Simulation summary

DFT (r2SCAN) gives La3Pd2In3 (P-62m, No. 189) a magnetic moment of 0.00 μ_B/atom. hybrid DFT (HSE06) predicts that InSI (P21/c, No. 14) has a magnetic moment of 0.00 μ_B/atom. optB86b-vdW predicts that Y2GaGe2 (Immm, No. 71) has a magnetic moment of 0.00 μ_B/atom. DFT (r2SCAN) predicts that Sc2TiGeN2 (P63/mmc, No. 194) has a magnetic moment of 0.00 μ_B/atom. DFT (r2SCAN) predicts that Ca2NH (Fd-3m, No. 227) has a magnetic moment of 0.00 μ_B/atom. DFT (r2SCAN) gives CoAl2Si2 (C2/m, No. 12) a magnetic moment of 0.00 μ_B/atom. DFT-PBEsol gives YCuSb2 (P4/nmm) a magnetic moment of 0.00 μ_B/atom. r2SCAN+rVV10 gives RbAgCl4 (C2/c, No. 15) a magnetic moment of 0.00 μ_B/atom.